GGA-PBEsol predicts that CSi5 [Imm2] has a mass per unit volume of 2.603 g/cm3, an avg. NN distance r_NN of 2.058 Å, a unit cell dimension a of 3.536 Å, a b lattice parameter of 10.81 Å, a lattice constant c of 5.089 Å and a C-site bond length averaged over the 4 nearest neighbours of 1.963 Å.